Computed values

Calculations on the Ti_{Ga}-C_{O} associate in β-gallia (charge 0, spin 1/2, on the Ga site with 6 O at a mean 2.00 Å and the O site with 3 Ga at a mean 1.87 Å, about Cs symmetry, nucleus: Ti with 1 C at 1.91 Å and 5 O at 1.92 to 2.15 Å, part of the defect, 1.91 Å from the atom with the most spin) with DD-PBE0 on HSE06 geometries (remark: transition-metal guests' couplings missed their lab check; this charge is never the stable one; the orbital term is left out, and may be large) yield a ⁴⁷Ti anisotropic hyperfine coupling b (A∥ = a + 2b) of 2.66 MHz.
With r2SCAN+rVV10, we obtain for the reaction Cl* + H* → HCl (ligand's removal by adsorbed hydrogen; following HCl → Cl* + H*) on bare Pt(111) (1.07 nm² cell) (remark: its electronic state is in doubt) a transition-state interatomic distance of the H–Cl bond made in the reaction of 1.34 angstrom, a length of the shortest of 3 scissile H–Pt bonds in the TS geometry of 3.20 angstrom, a length of the longest of 3 scissile H–Pt bonds in the TS geometry of 5.51 angstrom, a length of the shortest of 3 scissile Cl–Pt bonds in the TS geometry of 2.70 angstrom, a length of the longest of 3 scissile Cl–Pt bonds in the TS geometry of 3.72 angstrom and a lower limit of the transition-state imaginary frequency of 64 cm^-1.